Simulation summary

Crystal; Symmetry; Theory; Result
InLiP2Se6; C2; HSE06; "computed smallest direct band-gap energy Eg,dir 2.31 eV; computed electronic band gap Eg with SOC included 2.01 eV"
GaSnSe (gallium tin selenide); R-3m; r2SCAN+rVV10; "volume-normalised absorption cross-section of a small spherical particle in water over 400–700 nm 6.7 μm²/μm³; volume-normalised absorption cross-section of a small spherical particle in water over 700–1350 nm 6.4 μm²/μm³"
BiTlP2S6; P21; r2SCAN shifted to the HSE06 gap with spin–orbit coupling; "refractive index in the long-wavelength limit 2.72; high-frequency dielectric constant 7.40; n(589 nm) 3.19; Δn(λ → ∞) 0.153; Δn(589 nm) 0.279; optical absorption edge at 1 μm⁻¹ (direct transitions only) 2.13 eV"
stannite-type FeCu2GeSe4; -; r2SCAN shifted to the HSE06 gap; "computed blueshift of the absorption onset from the bandgap 0.18 eV; optical absorption edge at 10 μm⁻¹ (direct transitions only) 1.66 eV; direct optical absorption coefficient α at λ = 589 nm 35 per μm; ideal solar cell efficiency for a 0.5 μm thick absorber with direct absorption only 27.5 %"
NaAlGe; P4/nmm; r²SCAN; "Vzz at the Na nucleus -0.11 ×10²¹ V/m²; Na quadrupolar asymmetry parameter ηQ 0.00; Na quadrupolar coupling constant CQ (absolute value) 0.279 MHz; Na NQR frequency ν_NQR (highest line) 0.139 MHz; Vzz at the Al nucleus -0.32 ×10²¹ V/m²; Al quadrupolar asymmetry parameter ηQ 0.00"
AgK2P4O12; Cc; r²SCAN; "first-neighbor distance r(P–O) 1.47 Å; first-neighbor distance r(Ag–O) 2.12 Å; first-neighbor distance r(K–O) 2.70 Å"
K4GeSiSe6; P1; r2SCAN+rVV10; "electron effective mass me* at 8° from c 0.71 m₀; effective mass of electrons at an angle of 18° to [11−1] 2.6 m₀; effective mass of electrons at an angle of 5° to [1−10] 3.4 m₀"
Ta-V-Pd compound Ta2VPd8; C2/m; r²SCAN; unsigned on-site spin magnetic moment (V, w/ SOC) 1.97 μB